Calculated properties

## tetragonal O₇RuSr₃Ti in I4mm
DFT (PBEsol) results
density of states N(E) averaged over approximately EF ± 0.4 eV: 0.283 states/eV per atom
largest single-site spin moment (m_max): 0.000 μB

## (010) orthorhombic ordered Hf₀.₅Ti₀.₅VO₄ surface in Cmmm, film thickness 9.9 Å
DFT (PBEsol) results
work function Φ: 5.0 eV

## hexagonal N₃Sc₄Zn in P6₃/mmc, iron substitutional on zinc, 25% Fe substitution
SOGGA11 results
remark: doubtful
spin polarisation near the Fermi level: -11.84 %
net μ_spin per cell: 1.629 μB

## triclinic ordered InP₀.₂₅As₀.₅Sb₀.₂₅ in P1
hybrid DFT (HSE06) results
computed widest gap in the density of states around EF: 0.238 eV
computed gap between the highest occupied and lowest unoccupied levels: 0.238 eV

## monoclinic ordered Sc₂PSe₀.₅S₀.₅ in C2/c
DFT (r2SCAN) results
ρ: 3.865 g/cm3
average nearest-neighbor distance ⟨dNN⟩: 2.600 angstrom
cell length a: 7.522 angstrom
cell parameter along the b axis: 15.17 angstrom
cell length c: 6.505 angstrom
lattice angle β of the conventional cell: 125.3 degrees

## Cd3Zn3S4Te2 in P3m1
HSE12s results
computed widest gap in the density of states around EF: 1.362 eV
computed gap between the highest occupied and lowest unoccupied levels: 1.362 eV

## tetragonal CuNi₂Ti in P4/mmm, neutral nickel on the copper site, relative to the pure elements, supercell of 32 atoms
DFT (PBEsol) results
defect formation energy: -0.1 eV

## monoclinic As₂Ba₂Ge in P2₁/c
DFT (PBEsol) results
median energy of optical transitions: 2.668 eV